First-principles data

C2/m β-Ga$_2$O$_3$ with 1.67% W substitution on the Ga sublattice (6.3×10²⁰ dopants/cm³), charge-neutral periodic doping, site bonded to 6 oxygen atoms, cell fixed to the undoped r2SCAN lattice, dopant site symmetry m, no spin-orbit interaction; LAK on r²SCAN geometries (remark: not checked against measurements; one dopant per cell can't show mixed charge states; dopant states pin the Fermi level, so the carrier count is an estimate); number of free electrons per dopant: 0.12
GaAs (F-43m) at 6.25% S occupancy of the As site (1.4×10²¹ S atoms per cm³), neutral dopants in a periodic supercell, undoped r2SCAN lattice parameters, without SOC; HSE06 on r²SCAN geometries (remark: not checked against measurements); number of free electrons per dopant: 1; calculated band gap of the undoped host: 1.300 eV
Hf-substituted ZnO (P63mc, Zn-site dopant fraction 6.25%, dopant concentration 2.6×10²¹ cm⁻³), neutral dopants in a periodic supercell, undoped r2SCAN lattice parameters, without SOC; TASK on r²SCAN geometries (remark: not checked against measurements); number of free electrons per dopant: 2
Re-substituted 2H-MoSe$_2$ (P63/mmc, 12.5% of the Mo sublattice, 2.0×10²¹ dopants/cm³), ordered uncharged dopants in a bulk layered crystal, r2SCAN+rVV10-optimized lattice of the undoped material, spin-orbit effects ignored; LAK on r²SCAN+rVV10 geometries (remark: not checked against measurements); number of free electrons per dopant: 1
InP:Se (F-43m, N_Se = 7.3×10²⁰ cm⁻³, 3.7% of P sites), periodic doping, neutral charge state, lattice vectors held at pristine r2SCAN+rVV10 values, SOC off; TASK on r²SCAN geometries (remark: not checked against measurements); number of free electrons per dopant: 1
InGaZnO4 (R3m) with Lu on 25% of the Zn sites (3.1×10²¹ cm⁻³), crystal with Ga and Zn in separate layers, periodic array of neutral dopants, at the undoped r2SCAN lattice, no spin-orbit coupling; r2SCAN meta-GGA (remark: not checked against measurements); number of free electrons per dopant: 1
4H-SiC:As (P63mc, [As] = 1.0×10²¹ cm⁻³, 2.08% of Si sites), ordered neutral k-site dopants, 4 C neighbors, undoped-host lattice (r2SCAN), site sym. 3m, w/o SOC; HSE06 on r²SCAN geometries (remark: not checked against measurements; another form is close in energy, and other methods may prefer it); number of free electrons per dopant: 1
ZnO (P63mc) with Zr on 6.25% of the Zn sites (2.6×10²¹ cm⁻³), periodic array of neutral dopants, at the undoped r2SCAN lattice, no spin-orbit coupling; LAK on r²SCAN geometries (remark: not checked against measurements); number of free electrons per dopant: 2
InP:Si (F-43m, N_Si = 6.1×10²⁰ cm⁻³, 3.12% of In sites), periodic doping, neutral charge state, lattice vectors held at pristine r2SCAN+rVV10 values, SOC off; r2SCAN meta-GGA (remark: not checked against measurements); number of free electrons per dopant: 1
P42/mnm phase of SnO$_2$ containing 1.7×10²¹ arsenic atoms per cm³ in place of 6.25% of its tin atoms, neutral dopants in a periodic supercell, undoped r2SCAN lattice parameters, without SOC; TASK on r²SCAN geometries (remark: not checked against measurements); number of free electrons per dopant: 1
rhombohedral InGaZnO$_4$ (R3m) with F substituting for 6.25% of the O (3.1×10²¹ dopants per cm³), crystal with Ga and Zn in separate layers, periodic array of neutral dopants, site beside 1 Ga and 3 Zn, at the undoped r2SCAN lattice, site symmetry 3m, no spin-orbit coupling; LAK on r²SCAN geometries (remark: not checked against measurements; another form is close in energy, and other methods may prefer it); number of free electrons per dopant: 1
heavily antimony-doped Si$_3$Ge (P-4m2) with 12.5% germanium-site substitution (1.5×10²¹ cm⁻³), non-SOC calculation, ordered alloy host at its undoped r2SCAN lattice constants, periodic neutral impurity array; HSE06 on r²SCAN geometries (remark: not checked against measurements); number of free electrons per dopant: 1; calculated band gap of the undoped host: 0.905 eV
Cl-substituted 2H-WS$_2$ (P63/mmc, 6.25% of the S sublattice, 2.3×10²¹ dopants/cm³), ordered uncharged dopants in a bulk layered crystal, r2SCAN+rVV10-optimized lattice of the undoped material, spin-orbit effects ignored; r²SCAN on r²SCAN+rVV10 geometries (remark: not checked against measurements; one dopant per cell can't show mixed charge states); number of free electrons per dopant: 1
heavily niobium-doped SnO$_2$ (P42/mnm) with 3.12% tin-site substitution (8.6×10²⁰ cm⁻³), neutral dopants in a periodic supercell, undoped r2SCAN lattice parameters, without SOC; TASK on r²SCAN geometries (remark: not checked against measurements; one dopant per cell can't show mixed charge states; dopant states pin the Fermi level, so the carrier count is an estimate); number of free electrons per dopant: 0.27
Te-doped Ge (Fd-3m, 8.1×10²⁰ cm⁻³, 1.85 at.% substitutional Te), periodic arrangement of neutral dopant atoms, undoped bulk r2SCAN cell dimensions, without spin-orbit coupling, E$_{CBM}$ evaluated at L; HSE06 on r²SCAN geometries (remark: not checked against measurements); number of free electrons per dopant: 2
P6₃mc phase of ZnO with 1.39% of its zinc atoms replaced by gallium (5.9×10²⁰ cm⁻³), neutral dopants in a periodic supercell, undoped r2SCAN lattice parameters, without SOC; r2SCAN meta-GGA (remark: not checked against measurements); number of free electrons per dopant: 1